r²SCAN+D3(BJ) gives ZnAl2SeS3 [Cm] (remark: doubtful: it includes the strain energy of another functional's geometry) an energy of mixing ΔE_mix (reference states: ZnAl₂Se₄ and ZnAl₂S₄, both in space group P4̄2m) of 5.057 meV per atom.